Ba2PI (R-3m): theory against experiment

Lattice constant c: calculated: DFT (PBEsol) 24.56 Å; HSE06 hybrid DFT 25.02 Å; r2SCAN meta-GGA 24.98 Å | measured: 24.69 Å (anti-α-NaFeO2 type)
Lattice constant a: calculated: DFT (PBEsol) 4.676 Å; r2SCAN meta-GGA 4.757 Å; HSE06 hybrid DFT 4.747 Å | measured: 4.68 Å (anti-α-NaFeO2 type)
Density: calculated: DFT (PBE) 4.38 g/cm³; DFT (PBEsol) 4.595 g/cm³; HSE06 hybrid DFT 4.41 g/cm³; r2SCAN+rVV10 4.5 g/cm³; r2SCAN meta-GGA 4.4 g/cm³; HSEsol 4.58 g/cm³ | measured: 4.48 g/cm³ (anti-α-NaFeO2 type)